Simulation summary

When a neutral B antisite on the Co site in MgScCo4B4 (P4/mmm) (40-atom cell, μi = μi(pure element)) is calculated with r2SCAN+rVV10, the formation enthalpy is 1.52 eV.
We ran DFT-PBEsol on the (101) LaCo2As2 surface (I4/mmm) (d_slab = 11.2 Å) and found that its electron work function is 4.50 eV.
When the (110) AuInSb surface (F-43m) (d_slab = 11.8 Å) is calculated with r2SCAN+SOC (remark: doubtful: it includes the strain energy of another functional's geometry), the surface energy σ is 0.38 J/m^2.
We ran r2SCAN+rVV10 on the neutral Se vacancy (site 3 of 4) in Nb2WReSe8 (Pmm2) (supercell of 24 atoms) (remark: doubtful) and found that its electronic DOS in a window of about ±0.4 eV centered on the Fermi energy is 0.353 states/eV per atom, its spin polarization near the Fermi level is -27.31 % and its net magnetic moment of the simulation cell (spin only) is 3.547 Bohr magnetons.
We ran DFT-PBEsol on the (110) Co2Hf3Si4 surface (C2/m) (d_slab = 10.7 Å) and found that its electronic DOS in a window of about ±0.2 eV centered on the Fermi energy is 0.632 states/eV per atom.
When the (110) surface of InSnI3 (C2/m) (8.6 Å film) is calculated with SOGGA, the ionization energy is 5.54 eV.
We ran DFT-r2SCAN on SrAgSbSe3 (P2_1/m) and found that its ΔEf is -0.90 eV/atom.
When an As-for-Se substitution (site 2 of 2) in Pb3SSeTe (P3m1) (1/6 substitution) is calculated with DFT-HSE06, the theoretical width of the largest electronic gap close to EF is 0.686 eV and the theoretical energy of the lowest unoccupied state relative to the highest occupied state is 0.000 eV.
We ran MACE-MPA-0 (machine-learned potential) on a Ge-for-Al substitution in Ga2AlAsSe3 (Cm) (1/6 substitution) and found that its substitution energy E_sub is 1.60 eV.
When VNi5 (C2/m) is calculated with DFT-r2SCAN, the V/N is 10.7 Å3/atom.
When the (100) Cd3Zn3S4Se2 surface (C2) (d_slab = 18.1 Å) is calculated with HSE12, the theoretical band gap Eg is 2.90 eV.
We ran DFT-PBEsol on Zr4Sb2AsP (P-3m1) and found that its ΔEf is -1.14 eV/atom.
When SnHfSe3 (P2_1/m) is calculated with rVV10, the V/N is 27.8 Å3/atom.
We ran DFT-r2SCAN on an Au-for-Ag substitution in Heusler ScAg2In (1/16 substitution) and found that its electronic DOS in a window of about ±0.4 eV centered on the Fermi energy is 0.373 states/eV per atom.
When the neutral Pt vacancy (site 3 of 4) in V2Pt9Ag (P4/mmm) (supercell of 24 atoms) is calculated with DFT-PBEsol, the electronic DOS in a window of about ±0.4 eV centered on the Fermi energy is 0.970 states/eV per atom, the spin polarization near the Fermi level is 12.61 %, the net magnetic moment of the simulation cell (spin only) is 0.762 Bohr magnetons and the maximum site-projected spin moment is 0.546 Bohr magnetons.
When the (11-20) surface of MgO (P63mc) (8.1 Å film) is calculated with revTPSS, the theoretical band gap Eg is 3.09 eV. As measured, bulk MgO (phase not stated) has a band gap of 7.8 eV (bulk value, approximate).
We ran DFT-HSE06 on the (010) surface of SrAgAl2Si (Imm2) (6.6 Å film) (remark: doubtful) and found that its electron work function is 3.67 eV.
We ran DFT-HSE06 on LaYbH2O4 (Pm) and found that its V/N is 11.7 Å3/atom.
We ran r2SCAN+D3(BJ)-ATM on a 2D slab of Al3B5N5P3 (Cm) (2L) and found that its energy of cleavage is 0.33 J/m^2.
When the (110) TiMnFeCo surface (F-43m) (d_slab = 6.1 Å) is calculated with DFT-PBEsol (remark: doubtful), the electronic DOS in a window of about ±0.2 eV centered on the Fermi energy is 0.931 states/eV per atom, the spin polarization near the Fermi level is 12.91 % and the maximum site-projected spin moment is 3.161 Bohr magnetons.
We ran DFT-HSE06 on neutral interstitial Ir in LaIrCoO6 (P312) (27-atom cell, μi = μi(pure element)) (remark: doubtful: it includes the strain energy of another functional's geometry) and found that its formation enthalpy is -1.01 eV.
When SrLa3Pd4As4 (C2/m) is calculated with DFT-r2SCAN, the average distance between La and its 12 nearest neighbours is 3.246 angstrom and the average distance between Sr and its 12 nearest neighbours is 3.284 angstrom.
When a Ge-for-Al substitution (site 2 of 5) in CoAl7 (P2/m) (Ge doping level: 14.3%) is calculated with WC, the electronic DOS in a window of about ±0.4 eV centered on the Fermi energy is 0.432 states/eV per atom.
We ran r2SCAN+SOC on VRh2Ga (P4/mmm) and found that its V/N is 13.5 Å3/atom.